Simulation summary

Task: estimate the MACE-MPA-0 (machine-learned potential) result for a neutral vacancy on the Mg sublattice (V_{Mg}) (site 2 of 5) in tetragonal Mg₁₂AuIn₃ (space group #123) (32-atom supercell, elemental reference states).
Answer: E_f 0.67 eV

Q: What does HSE06 give for a neutral Ga-on-Li antisite in LiZn2GaSe4 (space group I-42m) (40-atom cell, from the pure elements) (remark: doubtful: it includes the strain energy of another functional's geometry)?
A: The E_f is 3.49 eV.

Q: What does LDA give for a neutral I-on-Ge antisite in RbGeBr2I (space group P21/m) (30-atom cell, from the pure elements) (remark: doubtful: it includes the strain energy of another functional's geometry)?
A: The E_f is 0.51 eV.

Task: estimate the PET-OMAD-S+D3(BJ) (machine-learned potential) result for a neutral vacancy on the Se sublattice (V_{Se}) (site 2 of 3) in trigonal Zn₈S₄Se₃Te (space group #156) (48-atom supercell, elemental reference states).
Answer: E_f 3.11 eV

Task: estimate the PBEsol result for a neutral vacancy on the Cl sublattice (V_{Cl}) in cubic Cs₂PbPdCl₆ (space group #225) (40-atom supercell, elemental reference states).
Answer: E_f 1.40 eV

Q: What does HSE06 give for a neutral vacancy on the Se sublattice (V_{Se}) (site 3 of 7) in monoclinic W₃MoSSe₇ (space group #6) (24-atom supercell, elemental reference states) (remark: doubtful: it includes the strain energy of another functional's geometry)?
A: The E_f is 3.15 eV.

Task: estimate the HSE06 result for a neutral Al-on-Mo antisite (next to 9 Al and 3 Pt) in Mo2PtAl9 (space group R3) (48-atom cell, from the pure elements) (remark: doubtful: it includes the strain energy of another functional's geometry).
Answer: E_f -1.12 eV

Q: What does r2SCAN give for a neutral vacancy on the N sublattice (v_{N}) (site 3 of 4) in trigonal V₂W₃CN₄ (space group #156) (40-atom supercell, elemental reference states)?
A: The E_f is 0.23 eV.

Task: estimate the r2SCAN result for neutral antisite As on the Al sublattice (As_{Al}) (next to 4 P) in orthorhombic GaAl₃P₃As (space group #38) (32-atom supercell, elemental reference states).
Answer: E_f 3.07 eV

Task: estimate the r2SCAN result for neutral antisite S on the Tl sublattice (S_{Tl}) (6-fold site) in shandite-type Pd₃Tl₂S₂ (28-atom supercell, elemental reference states).
Answer: E_f 1.41 eV

Q: What does PET-OMAD-S (machine-learned potential) give for a neutral vacancy on the Ir sublattice (V_{Ir}) (11-fold site) in monoclinic ZrIr (space group #11) (Ir-rich case, periodic cell with 32 atoms)?
A: The E_f is 2.39 eV.

Q: What does HSE06 give for a neutral vacancy on the As sublattice (V_{As}) (site 2 of 5) in orthorhombic In₄Ga₂PAs₅ (space group #25) (24-atom supercell, elemental reference states) (remark: doubtful: it includes the strain energy of another functional's geometry)?
A: The E_f is 2.98 eV.

Task: estimate the r2SCAN result for neutral antisite As on the Sb sublattice (As_{Sb}) (next to 4 Al) in monoclinic InAl₃AsSb₃ (space group #6) (32-atom supercell, elemental reference states).
Answer: E_f -0.37 eV

Q: What does MS-B86bl give for neutral antisite Cd on the Te sublattice (Cd_{Te}) (next to 2 Cd and 2 Zn) in tetragonal Cd₄ZnSeTe₄ (space group #119) (30-atom supercell, elemental reference states) (remark: doubtful: it includes the strain energy of another functional's geometry)?
A: The E_f is 3.07 eV.

Task: estimate the PBEsol result for a neutral Y vacancy in YMnGe (space group Pnma) (24-atom cell, from the pure elements).
Answer: E_f 3.48 eV

Q: What does HSE06 give for the neutral Rb self-interstitial (Rbᵢ) in rhombohedral Rb₃PoH (space group #166) (35-atom supercell, elemental reference states) (remark: doubtful: it includes the strain energy of another functional's geometry)?
A: The E_f is 2.18 eV.